compound; symmetry; system; functional; E_vac − E_VBM [eV]
nantokite (copper(I) chloride); -; (110) surface, 5.6 Å thick film; DFT-LDA; 5.6
ZrO2; P42/nmc; (100) surface, 9.0 Å film; revPBE; 4.8
AsGa2N(11-20) surface; No. 156; 7.1 Å thick film; r2SCAN meta-GGA; 5.1
GaIn2P3(11-20) surface; No. 156; 10.1 Å thick film; HSE06@PBE; 5.7
gallium(II) sulfide; -; 2D slab; HSE03; 6.7
AgLiS(100) surface; No. 63; 9.0 Å thick film; DFT-LDA; 5.4
Bi3SbTe6; No. 8; 2D slab, thickness 1 layer; HSE06 hybrid DFT; 5.5
thortveitite-type indium germanate(110) surface; -; 5.2 Å thick film; DFT (PBEsol); 7.5
CaMgGe2Si2; R3m; (11-20) surface, 3.8 Å film; r2SCAN meta-GGA; 4.1
PtS4Sn; No. 12; 2D slab, 3 layers thick; PBE+D3(BJ); 6.0
AgPS3(010) surface; No. 12; 10.1 Å thick film; LAK; 5.6
cubic palladium diselenide(001) surface; -; 6.2 Å thick film; r2SCAN meta-GGA; 5.3